Computed values

We ran a mean-field microkinetic model on rev-vdW-DF2 (worse than guessing on published processes) on thermal atomic layer deposition of iridium on the Ir(211) surface from Ir(EtCp)(chd) followed by H2 (doses: 10 Pa for 2 s then 100 Pa for 10 s, with 5 s purges, chd: 1,3-cyclohexadiene) (remark: this model missed its lab check; every site acts as a step edge in the model; the precursor already loosens a ligand as it lands; the model has no sink for the precursor's carbon, so any that stays limits growth; the precursor may go on decomposing, so the real window may end far lower; the film may be impure; by-products leave only because the model's crowding weakens their binding; the window has gaps; near this end, growth that counts as self-limited may still rise with the dose; near this end, a gap in growth may be false, as a full layer can jam in the model) and found that its lowest temperature of the ALD window (scanned from 50 to 400 °C) is 250 °C.

We ran r2SCAN with semicore states on an In atom (bonded to 5 O at 1.98 to 2.47 Å) in amorphous In-Ga-Zn oxide (In:Ga:Zn = 2:3:1) (defect-free, quenched sample 6) (remark: such values missed their lab check, which had only other elements; a learned potential made the glass) and found that its quadrupole coupling C_Q of ¹¹⁵In is -433 MHz.